Simulation summary

GaCsOBr2 [Pbcm], temperature: 300 by Boltzmann equation in r²SCAN => mean lattice thermal conductivity in r2SCAN at 300 K 0.74 W/(m K), lattice thermal conductivity in its worst direction at 300 K by the Boltzmann equation in r2SCAN 0.39 W/(m K), ratio of the best direction's lattice thermal conductivity to the worst's at 300 K by the Boltzmann equation in r2SCAN 3.53, mean width of the phonons, as a share of their frequency, at 300 K by the Boltzmann equation in r2SCAN 3.6 %, share of the lattice thermal conductivity that is tunnelling between modes at 300 K by the Boltzmann equation in r2SCAN 15 %